DFT results

[ωB97M-V//ωB97X-D3(BJ)] loss of F⁻ from CF3NF2 on gas-phase electron attachment to leave neutral NF2CF2, parent molecule: pentafluoromethylamine (remark: not checked against measurements): minimum energy thermochemically required for the reaction at 0 K = 2.09 eV
[ωB97M-V//ωB97X-D3(BJ)] ionizing collision of an electron with a free O2CH molecule producing HCO + O⁺ + 2e, parent molecule: the neutral radical of the formato ligand (remark: not checked against measurements; unsure, as CCSD(T) disagrees): minimum energy thermochemically required for the reaction at 0 K = 18.06 eV
[PBE0-D3(BJ)//ωB97X-D3(BJ)] F⁻ formation from gaseous IF3 by electron-induced ion-pair dissociation, leaving IF2⁺ (remark: not checked against measurements): minimum energy thermochemically required for the reaction at 0 K = 9.61 eV
[CCSD(T)//ωB97X-D3(BJ)] the gas-phase dissociative ionization e⁻ + PFBr2 → PFBr + Br⁺ + 2 e⁻ (remark: not checked against measurements): minimum energy thermochemically required for the reaction at 0 K = 14.39 eV
[B2GP-PLYP-D3(BJ)//ωB97X-D3(BJ)] gas-phase dissociative electron attachment e⁻ + SiCl3(OSiMe3) → SiCl3 + OSiMe3⁻ (remark: not checked against measurements): minimum energy thermochemically required for the reaction at 0 K = 2.98 eV
[r2SCAN-D4//ωB97X-D3(BJ)] gas-phase ion-pair formation e⁻ + Nb(NEt2)2 → Nb(NEt2)⁻ + NEt2⁺ (rearranged) + e⁻ (remark: not checked against measurements): minimum energy thermochemically required for the reaction at 0 K = 8.39 eV
[B2GP-PLYP-D3(BJ)//ωB97X-D3(BJ)] ionizing collision of an electron with a free ZrCl3I molecule producing ZrCl2I + Cl⁺ + 2e (remark: not checked against measurements): minimum energy thermochemically required for the reaction at 0 K = 17.83 eV
[CCSD(T)//ωB97X-D3(BJ)] H⁻ formation from gaseous Sn(O)H by electron-induced ion-pair dissociation, leaving SnO⁺ (remark: not checked against measurements): minimum energy thermochemically required for the reaction at 0 K = 9.66 eV